Calculations on La$_3$O$_4$Br in P4/mmm with DFT-r2SCAN yield a mean atomic volume of 20 Å^3/atom.
Calculations on CuSr$_2$Ge in Amm2 with rSCAN yield an electronic DOS in a window of about ±0.2 eV centered on the Fermi energy of 0.562 states/eV per atom and a Fermi velocity averaged over the Fermi surface of 3.581 10⁵ m/s.
Calculations on NiCs$_2$F$_5$ in P4/mmm with DFT-PBEsol yield a mean atomic volume of 20 Å^3/atom.
With optB88-vdW, we obtain for PtFrClF$_5$ in Cm (remark: doubtful: it includes the strain energy of another functional's geometry) a FrPtF$_6$–FrPtCl$_6$ mixing energy (R-3m endmembers as reference) of -6.940 meV per atom.
With optB88-vdW, we obtain for MoTiN$_2$ in P312 an electronic DOS in a window of about ±0.4 eV centered on the Fermi energy of 0.357 states/eV per atom.
Calculations on Zr$_3$HfC$_4$ in I4/mmm with DFT-PBEsol yield an electronic DOS in a window of about ±0.2 eV centered on the Fermi energy of 0.144 states/eV per atom.
Calculations on HfV2S2Se3Te in Cm with HSE06+D3(BJ) yield a total magnetic moment per atom of 0.3 μB/atom.
With PET-OMAD-S (machine-learned potential), we obtain for BaCaZn in P4/nmm an enthalpy of formation of -0.1 eV/atom.
With DFT-PBEsol, we obtain for GaIn$_2$As$_3$ in P3m1 a min. optical phonon freq. at Γ (imag. as negative) of 29.14 cm^-1.
With DFT-HSE06, we obtain for Ni2CuGa in P4/mmm (remark: doubtful) a Fermi velocity averaged over the Fermi surface of 5.840 10⁵ m/s.
With rVV10, we obtain for Sn$_4$SiS$_4$Se$_6$ in P3m1 (remark: doubtful: the gap is so narrow that the bands may be inverted) a directional harmonic mean hole mass ⟨1/m$_h$*⟩⁻¹ of 1.139 m_0.
With DFT-r2SCAN, we obtain for Al$_4$InP$_4$N in R3m an enthalpy of formation of -0.6 eV/atom.
Calculations on Pt3Pd in I4/mmm (-1.5% biaxial strain in the (001) plane) with EAM (force field) yield a min. optical phonon freq. at Γ (imag. as negative) of 106.7 cm^-1.
With MS1, we obtain for AuK in P-6m2 a mean atomic volume of 39 Å^3/atom.
Calculations on CdZnMg$_4$O$_6$ in C2/m with RPA@r2SCAN yield an enthalpy of formation of -2.5 eV/atom.
Calculations on HgZn3SeTe3 in P3m1 with Stillinger-Weber (force field) yield a K$_0$ of 54 GPa.
With r2SCAN+D3(BJ), we obtain for AlAuS$_2$ in Ibam a directional harmonic mean hole mass ⟨1/m$_h$*⟩⁻¹ of 0.298 m_0 and a total energy with respect to the R-3m structure of 48.04 meV per atom.
With DFT-HSE06, we obtain for KAu2PSe4 in I222 a calculated minimum direct band gap of 2.123 eV.
Calculations on Sc$_4$HgAs$_4$Se in R3m (-1.5% uniaxial strain parallel to [11-20]) with DFT-PBEsol yield a min. optical phonon freq. at Γ (imag. as negative) of 10.92 cm^-1.
Calculations on V$_2$MgO$_6$ in C2/m (-2.4% uniaxial strain parallel to [100]) with DFT-HSE06 (remark: doubtful: a label or description may not fit the structure that was computed) yield a calculated minimum direct band gap of 4.313 eV.
With DFT-HSE06, we obtain for GaIn$_3$LuN$_5$ in R3m a calculated E$_g$ of 1.2 eV.
With TM, we obtain for W$_2$O$_2$IBr$_3$ in P1 a calculated E$_g$ of 0.0 eV.
Calculations on Al$_3$InPAs$_3$ in Pmm2 (at a pressure of 2 GPa) with DFT-PBEsol (remark: doubtful) yield a static ε$_r$ of 12.
With DFT-HSE06, we obtain for YPt2Sn in Fm-3m an electronic DOS in a window of about ±0.2 eV centered on the Fermi energy of 0.401 states/eV per atom and a Fermi velocity averaged over the Fermi surface of 8.528 10⁵ m/s.